DFT results

Compound, Space group, Functional, Average imaginary part of the interband relative permittivity (800–2500 nm)
AgLaSi, Immm, DFT (r2SCAN), 28
AsScSr, I4/mmm, r²SCAN+rVV10, 9.8
AgAu2Cu2, P4/mbm, DFT (r2SCAN), 33
LaNbSn3, P63/mmc, DFT (r2SCAN), 25
Ta5Mn4Pd, P4/mmm, DFT (r2SCAN), 41
CrIr2Mo, P4/mmm, DFT (r2SCAN), 48
Cu8Se3S3, R-3m, DFT (r2SCAN), 34
AgAl2Ba, Cmcm, DFT (r2SCAN), 20
AlGa2Nb, I-4m2, DFT (r2SCAN), 11
MgNb5Ru6, Immm, DFT (r2SCAN), 51
I2OsTh2, R-3m, r²SCAN+rVV10, 12
Ag4Pd, C2/m, DFT (r2SCAN), 3.3
Ag2CaS4Sb, I-4m2, DFT (r2SCAN), 8.3
Au2RhZn3Zr3, P-62m, DFT (r2SCAN), 37
Al2PdZr6, P-62m, DFT (r2SCAN), 27
GaGe2Ir, Cmcm, DFT (r2SCAN), 20
Pd2RhSc2Sn3Y, Amm2, DFT (r2SCAN), 14
Ni2AuSi4, R-3m, DFT (r2SCAN), 14
LiMo6S8, R-3, DFT (r2SCAN), 9.3
CeSiTc, Pnma, DFT (r2SCAN), 40
Al6Au2Zn, Immm, DFT (r2SCAN), 14
PTiY, P4/nmm, DFT (r2SCAN), 23
C2GaPTa4, P-6m2, DFT (r2SCAN), 36
B2La2Rh5Zn, P4/mbm, DFT (r2SCAN), 31